First-principles data

formula	case	theory	remark	result
an O vacancy with added 2 F near the interface of amorphous SiO2 on amorphous InGaZnO4	5.6 Å into the amorphous SiO2 from interface 1	HISS	one site in one model; not checked against measurements	binding energy (positive if bound) relative to 2 free F atoms (charge +1 before and after) 7.97 eV; binding energy (positive if bound) relative to 2 free F atoms (charge 0 before and after) 10.41 eV; binding energy (positive if bound) relative to 2 free F atoms (Fermi level at mid-gap of amorphous InGaZnO4) 5.77 eV; binding energy (positive if bound) relative to 2 free F atoms (Fermi level at the CBM of amorphous InGaZnO4) 9.11 eV
an O vacancy with added 2 F near the interface of amorphous HfO2 on amorphous InGaZn4O7	1.0 Å into the amorphous HfO2 from interface 1	DFT-HSE06	one site in one model; the defect moves or rebonds away from this site; a lower structure may be missing; not checked against measurements	binding energy (positive if bound) relative to 2 free F atoms (Fermi level at the VBM of amorphous InGaZn4O7) 3.06 eV; binding energy (positive if bound) relative to 2 free F atoms (Fermi level at mid-gap of amorphous InGaZn4O7) 5.53 eV; binding energy (positive if bound) relative to 2 free F atoms (Fermi level at the CBM of amorphous InGaZn4O7) 8.00 eV
oxygen vacancy with 2 incorporated fluorine atoms near the interface of amorphous Al$_{2}$O$_{3}$ on amorphous InGaZnO$_{4}$	a-InGaZnO$_{4}$ side of interface 2, d = 2.5 Å	DFT-HSE06	one site in one model; a nearby site is lower; a lower state of another sort isn't counted; a lower structure may be missing; not checked against measurements	binding energy (positive if bound) relative to 2 free F atoms (Fermi level at the VBM of amorphous InGaZnO4) 4.17 eV; binding energy (positive if bound) relative to 2 free F atoms (Fermi level at mid-gap of amorphous InGaZnO4) 6.79 eV